Simulation summary

With r2SCAN+U, we obtain for Fe2CrO6 (R3m) a largest atomic magnetic moment of 3.81 μB, a saturation magnetization of 0.00 T and an E(lowest non-FM order) − E(FM) of -201 meV per magnetic atom.

With DFT (r2SCAN), we obtain for Tl₂WO₆ (Pbca, No. 61) a magnetization M of 0.00 μB/atom.

With r2SCAN+rVV10, we obtain for Ga2(CN2)3 (R-3c) a magnetization M of 0.00 μB/atom.

Calculations on Cs2Au2Bi (P-3m1) with r2SCANh yield a magnetization M of 0.00 μB/atom.

Calculations on NbNi2As3 (Pmmn) with r2SCAN+rVV10 yield a magnetization M of 0.00 μB/atom.

With r2SCAN with spin-orbit coupling, we obtain for Be2GaAl5Si2N10 (P21) a valence-band-edge spin splitting calculated with r²SCAN of 5 meV, a linear spin-splitting coefficient at the valence band maximum (r2SCAN) of 0.11 eV Å, a Rashba character of the spin texture around the valence band maximum in r²SCAN of 73 %, a uniaxial share of the spin texture around the valence band maximum, calculated with r2SCAN of 94 % and a r²SCAN-calculated overall uniaxial share of spin polarisation at the valence band edge of 93 %.

Calculations on LiV(PO₄)F (LVPF) (P-1, No. 2) with r2SCAN+U yield a bulk modulus B0 of 88 GPa.

Calculations on NiCrF7 (I4/m) with r2SCAN+U+rVV10 yield a calculated band gap Eg of 0.00 eV.